DFT results

[rSCAN] hexagonal RbPbAs in P6₃mc: harmonic mean of the directional hole effective masses = 0.413 m0
[DFT-LDA] monoclinic C₆H₄ClNO in P2₁ (remark: doubtful): CBM effective mass = 3.26 m0
[rev-vdW-DF2] monoclinic CoAsO₄ in P2/m: ΔEf = -1.25 eV/atom
[HSE06+D3(BJ)] monoclinic C₂CuN₂Se₂ in C2/m, at 2 gigapascals (remark: doubtful): net magnetic moment μ = 0.14 μB per atom
[MS1] tetragonal OsPd₈ in I4/mmm: mean density of states in a window of roughly ±0.2 eV centred on EF = 1.440 states/eV per atom, spin polarization near EF = 3.10 %, max. atomic spin moment ms = 0.724 μ_B
[SG4] Rh2Pd3 in R-3m: average volume per atom = 14.1 Å^3/atom
[DFT (PBEsol)] monoclinic In₂Ti₂O₇ in C2/m: computed band gap Eg = 3.19 eV
[DFT (PBEsol)] tetragonal Ca₂MgAsN in P4/mmm: elastic modulus C44 = 64.07 GPa, polycrystalline Poisson's ratio ν (Hill average) = 0.175, aggregate compressional wave velocity VP = 6.675 km/s, transverse wave speed cT in a polycrystalline solid = 4.190 km/s, Debye temperature from elastic constants = 516.5 K